DFT results

CH2N(ads) → CH2(ads) + N(ads) on RhAl(110) with mixed Al/Rh termination / rev-vdW-DF2 / C–N distance in the transition state, breaking bond: 2.21 Å / magnitude of the imaginary vibrational wavenumber at the saddle point, slab kept rigid: 285 1/cm / q_Bader(ads) at the TS: -1.72 e / ΔZPE‡ (forward): -0.11 eV
single W atom adsorbed on the pristine β-Mo2N(001) surface / r²SCAN+rVV10 (remark: this method missed its lab check on metal adatoms; the adatom is metastable, as it's lower once it enters or rearranges the surface; the slab's magnetism may be an artefact) / energy of adsorption from the free atom (negative for stable adsorption): -5.322 eV
YZn3 in Pnma, #62, r2SCAN structure, axes b < a < c / r²SCAN + Boltzmann transport with a constant mean free path (remark: not checked against measurements) / transverse orbital magnetoresistance Δρ/ρ at Bλ = 100 T nm (averaged over three axes): 2.3 % / transverse orbital magnetoresistance Δρ/ρ at Bλ = 1000 T nm (averaged over three axes): 52 % / longitudinal orbital MR (three-axis average, field × mean free path = 100 T nm): 0.78 % / longitudinal orbital MR (three-axis average, field × mean free path = 1000 T nm): 14 %
gallium zinc oxide (amorphous, 5 Ga per 1 Zn), Ga atom (neighbours O at 1.84, 1.89, 1.95, 2.01 and 2.02 Å; nearest metal Ga at 2.81 Å; 4.15 Å from the defect) at an O vacancy (charge +1; the missing O was bonded to 2 Ga and 2 Zn; nearest metals Ga at 1.8 Å, Zn at 2.0 Å, Zn at 2.2 Å, Ga at 2.3 Å and Ga at 3.2 Å) / HSE06 on r²SCAN geometries (remark: a learned potential made the glass; this form is never the stable one in HSE06) / s contribution to the local spin moment in the PAW sphere: 0.005 electrons / atomic p spin population (PAW sphere): 0.005 electrons / d contribution to the atomic spin moment inside the PAW sphere: 0.001 electrons
P42/nmc ZrO2 containing 12.5 cation% Gd, 6.25 cation% Ge and compensating vacancies on 3.12% of O sites, stress-free, one quasi-random Zr26Gd4Ge2O62 cell / DFT-PBEsol (remark: the same calculation in r2SCAN+rVV10 missed its lab check; the polar phase is strongly distorted) / ΔE vs. Pca2_1: -48.7 meV per formula unit
one Ni atom on free-standing monolayer h-BN with a four-atom hole (one N and its three neighbours) whose 6 rim atoms are replaced by O, where it lands / r²SCAN+rVV10 (remark: this method missed its lab check) / normal distance to the central plane of the 2D layer: 1.52 Å
non-crystalline In–Ga–Zn oxide with [In]:[Ga]:[Zn] = 2:2:1, In atom (bonded to 5 O; to 6 O without the defect; 2.63 Å from the defect) at interstitial H (charge -1; as H on metal; nearest metals Zn at 1.6 Å, In at 2.3 Å, In at 2.6 Å, Ga at 3.4 Å and In at 3.6 Å) / LAK on r²SCAN geometries (remark: such values missed their lab check, which had only other elements; a learned potential made the glass; usually not the lowest form at this charge) / nuclear quadrupole interaction constant C_Q(¹¹⁵In): 218 MHz
H-covered Ge(111), reaction Si3H8(g) + H* → SiH3* + Si2H6(g) (exchange with a surface group; the two bonds swap partners) at a surface Ge atom, 1.25 nm² cell / r²SCAN+rVV10 / d(Si–Ge) at the TS (bond formed): 2.90 Å / d(Si–H) at the TS (bond formed): 1.81 Å / d(Si–Si) at the TS (bond cleaved): 2.67 Å / R(Ge-H) in the transition-state geometry, bond broken: 2.24 Å / lower bound on the imaginary vibrational wavenumber of the transition state: 903 1/cm
Ta (tantalum) in Im-3m, #229, freestanding 0.23-nm-thick (110)-oriented thin film, 1 atomic layer, 300 K, current along [001] / PBEsol + non-self-consistent spin-orbit coupling on rescaled r²SCAN geometries (remark: not checked against measurements) / conductance per unit width in the ballistic limit: 6.83 G₀/nm / conductance per unit cross-section in the ballistic limit: 2.28 ×10¹⁵ S/m² / bulk-normalized ballistic conductance per area: 1.22 / σ/σ_bulk (same constant τ): 1.31
second transition state in the aqueous cleavage of the Ti-N bond of Ti(OH)3-NHTi(OH)3 (a cluster model of the oxidised surface of a nitride of Ti) by HF with H3O⁺, 3 further explicit waters, etchant at 1 mol/L, its parts already together, a path on which the metal first binds the new group; at this point: Ti-N breaks / ωB97M-V/SMD//B3LYP-D4 / Ti–N(leaving group) Wiberg bond index: 0.07 / intrinsic atomic orbital partial charge on the central titanium atom: 1.56 e / leaving N atom charge (IAO): -0.85 e
non-crystalline ZrO2 layer over a non-crystalline Al2O3 underlayer, interstitial H (charge +1; 2.2 Å into the amorphous Al2O3 from the interface; nearest its centre are H at 0.0 Å, O at 1.0 Å and O at 1.6 Å) in a stack / PBEsol on HSE06 geometries (remark: atoms' shifts narrowly missed their lab check; one small model of the interface; includes a wider rearrangement of the stack) / defect-induced initial-state O 1s CLS of a single atom at 1.0 Å from the centre of the defect: 1.43 eV / defect-induced initial-state O 1s CLS of a single atom at 1.6 Å from the centre of the defect: 0.34 eV / defect-induced initial-state Al 2p CLS of a single atom at 2.3 Å from the centre of the defect: 0.53 eV / defect-induced initial-state Al 2p CLS of a single atom at 2.4 Å from the centre of the defect: 0.32 eV / defect-induced initial-state O 1s CLS of a single atom at 2.7 Å from the centre of the defect: 0.43 eV / defect-induced initial-state Al 2p CLS of a single atom at 2.8 Å from the centre of the defect: 0.19 eV
non-crystalline InGaZnO4 formed by cooling at 270 kelvin per picosecond, O atom (bonded to 2 In and 2 Ga; 2.54 Å from the defect) at an O vacancy holding one H (charge +1; as H on metal; the missing O was bonded to 2 In and 2 Ga; nearest metals Ga at 1.9 Å, In at 2.2 Å, Ga at 2.6 Å, In at 2.8 Å and In at 3.5 Å) / LAK on r²SCAN geometries (remark: such values missed their lab check; a learned potential made the glass) / oxygen-17 quadrupolar coupling C_Q: 1.64 MHz
gas-phase dissociation AlH3(NMe3)⁺ → AlH3⁺ + NMe3 / ωB97M-V//ωB97X-D3(BJ) (remark: not checked against measurements) / dissociation energy at 0 K: 3.10 eV
(11-20) facet of α-AlF3, reaction Al(hfac)2* + F* → Al vacancy + AlF(hfac)2(g) at a top Al atom (originally bonded to 5 F), 1.39 nm² cell / r²SCAN+rVV10 (remark: not checked against measurements; a state may be metastable) / desorption energy (E_des) of the etch product: 5.11 eV
pristine TiN(100), Cl atom (bonded to B, and to Ti of the surface; one of 3 alike) of intact adsorbed BCl3, coverage 0.86 per nm² / PBEsol ΔSCF on r²SCAN+rVV10 geometries (remark: its lab check passed, but had no case like this) / Cl 2p3/2 core-level binding energy relative to EF (calibrated against one experimental peak): 200.04 eV
gas-phase dissociative ionization e⁻ + WOF4(NHMe2) → WOF4 + HNMe2⁺ + 2 e⁻ / ωB97M-V//ωB97X-D3(BJ) (remark: not checked against measurements) / thermodynamic threshold (T = 0 K): 9.44 eV
gaseous NbF5(C2H4), name: (ethylene)pentafluoroniobium / binary-encounter-Bethe (BEB) theory on Hartree-Fock orbitals with an ωB97M-V threshold (remark: not checked against measurements; Hartree-Fock's electronic state may differ from DFT's) / total EI cross section (100 eV): 12.0 Å² / total EI cross section (200 eV): 10.9 Å² / total EI cross section (500 eV): 7.14 Å² / total EI cross section (1000 eV): 4.53 Å²
WC in P-6m2, O trapped at a vacancy of C, O next to 6 W and 8 C / DFT (r2SCAN) (remark: rough, from a coarse k-mesh) / relaxation volume ΔV_rel: 0.0 Å³
Ir(111), with a quarter layer of O in fcc hollows (2×2), C atom (bonded to 3 H and C) of intact adsorbed acetic acid, coverage 0.98 per nm² / r²SCAN on r²SCAN+rVV10 geometries (remark: at best metastable, as a reacted form is lower; the hole is probably overscreened in this small cell) / atoms-in-molecules (AIM) charge on C with the core vacancy present and its charge counted: -1.11 e / screening electrons gained by the adsorbate with the core hole (Bader count, which overstates charge transfer): 0.39
bare Ru(0001) slab, reaction Ru(EtCp)(dmpd) → C14H19Ru* + H* (by C-H scission; Ru(EtCp)(dmpd) = (2,4-dimethylpentadienyl)(ethylcyclopentadienyl)ruthenium) at a full inhibitor layer of butanethiol (bound by BuSH → C4H9S* + ½ H2; 5.7 per nm²), less one molecule per cell,, 1.57 nm² cell / r²SCAN+rVV10 / C–H distance between the reacting atoms in the transition state: 1.72 Å / H–Ru distance between the reacting atoms in the transition state: 1.75 Å / C–Ru distance between the reacting atoms in the transition state: 2.37 Å
the aqueous cleavage of the Si-N bond of Si(CH3)2(NH2)-NHSiH3 (a cluster model of SiCN) by acid hydrolysis with H3O⁺, 3 further explicit waters, etchant at 1 mol/L, associative path / LC-ωPBE-D3(BJ)/SMD//B3LYP-D4 (remark: this method missed its lab check; the change with temperature is unreliable; ωB97M-V's Si-N barriers are far below those from measured etch rates) / log10(k_Eyring/s⁻¹) per bond at 80 °C with 1 mol/L etchant: 5.3 / log10(k_Eyring/s⁻¹) per bond at 160 °C with 1 mol/L etchant: 6.3
amorphous HfO2 with 6.7 OH per nm², reaction Ta(NMe2)5 → Ta(NMe2)4* + NMe2* (with one of the surface's OH pulled off it and onto the Ta, so that the unit has no bond to the surface; Ta(NMe2)5 = pentakis(dimethylamido)tantalum), 1.19 nm² cell / r²SCAN+rVV10 (remark: not checked against measurements; a product has no bond to the surface, and might desorb; one patch of a glass that a learned potential made) / ΔE_rxn (separated reactants → adsorbed products): -0.97 eV
CH2CHCH(a) → CHCHCH(a) + H(a) on the Cu(111) facet / RPBE//rev-vdW-DF2 (remark: not checked against measurements) / ΔE_rxn (species adsorbed separately): 0.51 eV
the reaction CHC* → C2* + H* on W(110) / rev-vdW-DF2 (remark: this method missed its lab check) / Ea from the adsorbed reactant: 1.00 eV